- thermal ALD of Mo on Mo(111) from Mo((CH3)3CN)2(N(CH3)2)2, then N2H4, doses: 10 Pa for 2 s then 100 Pa for 10 s, with 5 s purges: a mean-field microkinetic model on rev-vdW-DF2 (worse than guessing on published processes) (remark: this model missed its lab check; the model has no sink for the precursor's carbon, so any that stays limits growth; saturation is unsure, as dense layers rebuild the surface; no growth of Mo, with solid MoC favoured; that may be false, as this functional puts deposition too far uphill) net Mo atom uptake per ALD cycle at 100 °C 0.00 atoms/nm²